First-principles data

CuScSn (P6₃mc) | HISS | softest optical mode frequency at q = 0 (negative if unstable) 100.8 1/cm
GeMoN₄Na₂ (I-4) | GGA-PBEsol | softest optical mode frequency at q = 0 (negative if unstable) 127.4 1/cm | ε∞ (isotropic average) 5.650 | mean long-wavelength refractive index 2.377 | optical birefringence (extraordinary minus ordinary) 0.025
SrMoSe4 (I41/a) | GGA-PBEsol | softest optical mode frequency at q = 0 (negative if unstable) -28.21 1/cm
K₂MgSnTe₄ (I-42m) | vdW-DF2 | softest optical mode frequency at q = 0 (negative if unstable) 51.08 1/cm
AgCuGa₂O₄ (P-6m2), 1.5 GPa | PBEsol+U | softest optical mode frequency at q = 0 (negative if unstable) 38.40 1/cm
BaF₆Pb (R-3), +4.5% shear deformation between [1-100] and [0001] | GGA-PBEsol | softest optical mode frequency at q = 0 (negative if unstable) 76.76 1/cm | ε∞ (isotropic average) 2.781 | mean long-wavelength refractive index 1.667
CNTaV (P-3m1) | PET-MAD-S 1.6 (machine-learned potential) | softest optical mode frequency at q = 0 (negative if unstable) 93.26 1/cm
C₄TaTi₂W (Pmm2) | PET-OMat-S (machine-learned potential) | softest optical mode frequency at q = 0 (negative if unstable) 121.7 1/cm
LaIrAl3 (I4mm), on the lattice of LaIrGa3 | HSE | softest optical mode frequency at q = 0 (negative if unstable) 67.93 1/cm
CaNiP₂Pd (I-4m2), uniaxial strain ε = +2.4% along [001] | r²SCAN | softest optical mode frequency at q = 0 (negative if unstable) 86.21 1/cm
Sb₂Sc₃Se (Immm), uniaxial strain ε = -2.4% along [100] | PET-OMAD-S (machine-learned potential) | softest optical mode frequency at q = 0 (negative if unstable) 54.23 1/cm
AlMoZn₂ (P4/mmm) | PET-OMAD-S (machine-learned potential) | softest optical mode frequency at q = 0 (negative if unstable) 170.7 1/cm
BaCdPt₄ (F-43m), biaxially strained by +2% in the (001) plane | r²SCAN | softest optical mode frequency at q = 0 (negative if unstable) 51.27 1/cm
LiNaO₄Se (I-4) | GGA-PBEsol | softest optical mode frequency at q = 0 (negative if unstable) 116.5 1/cm
ordered LaCl₁.₅I₁.₅ (P-6) | r²SCAN | softest optical mode frequency at q = 0 (negative if unstable) 61.62 1/cm | ε∞ (isotropic average) 4.445 | mean long-wavelength refractive index 2.108 | optical birefringence (extraordinary minus ordinary) 0.062
S₂Sn (Ibam) | rVV10 | softest optical mode frequency at q = 0 (negative if unstable) 53.07 1/cm
B1 CHf, uniaxial strain ∥ [110]: +1.5%, transverse dimensions constant | PET-OMat-S (machine-learned potential) | softest optical mode frequency at q = 0 (negative if unstable) 339.7 1/cm
Cu2As (Fm-3m), on the lattice of Rh2As | HSE12 | softest optical mode frequency at q = 0 (negative if unstable) 135.6 1/cm
In₃Mo₂Sb (Fmm2) | HSE | softest optical mode frequency at q = 0 (negative if unstable) 91.39 1/cm
Pd₂ScY (Fm-3m), fixed YScCu₂ cell | GGA-PBEsol | softest optical mode frequency at q = 0 (negative if unstable) 83.18 1/cm | λ 0.445 | electron MFP at 300 K 6.680 nm
I₂OSr₂ (Ibam) | r²SCAN | softest optical mode frequency at q = 0 (negative if unstable) 42.73 1/cm | ε∞ (isotropic average) 3.652 | mean long-wavelength refractive index 1.911
AsP₆Sb (R3) | PET-OMAD-S (machine-learned potential) | softest optical mode frequency at q = 0 (negative if unstable) 65.75 1/cm
CuPd (C2/m) | PET-MAD-S 1.6 (machine-learned potential) | softest optical mode frequency at q = 0 (negative if unstable) 79.18 1/cm
CdCu₂GeS₂Se₂ (P1) | GGA-PBEsol | softest optical mode frequency at q = 0 (negative if unstable) 57.99 1/cm
Pb4SnSTe4 (R-3m), +2% biaxial strain in the (10-10) plane | HSE | softest optical mode frequency at q = 0 (negative if unstable) -46.22 1/cm
Lu₂MoO₆ (I-42m) | GGA-PBEsol | softest optical mode frequency at q = 0 (negative if unstable) 71.59 1/cm
B₄NP₂Sb (P-4m2) | r²SCAN | softest optical mode frequency at q = 0 (negative if unstable) -278.4 1/cm
Al₂Cu₂NiPt (P4mm) | GGA-PBEsol | softest optical mode frequency at q = 0 (negative if unstable) 104.7 1/cm
AuCuGe₂Sr (I-4m2) | GGA-PBEsol | softest optical mode frequency at q = 0 (negative if unstable) 23.67 1/cm
CoNiPt₂Si₂ (R3m), biaxially strained by -0.75% in the (0001) plane | GGA-PBEsol | softest optical mode frequency at q = 0 (negative if unstable) 107.0 1/cm
Ga₂MgO₄ (Cmcm) | r2SCAN+D4 | softest optical mode frequency at q = 0 (negative if unstable) 56.83 1/cm | ε∞ (isotropic average) 3.784 | mean long-wavelength refractive index 1.945 [measured: Ga2MgO4 (spinel, Fd-3m): refractive index = 1.88 (single crystal, at 600 nm, ellipsometry)]
gamma-NOTa, uniaxial strain ε = -4.5% along [001] | GGA-PBEsol | softest optical mode frequency at q = 0 (negative if unstable) 43.73 1/cm | ε∞ (isotropic average) 7.613 | mean long-wavelength refractive index 2.759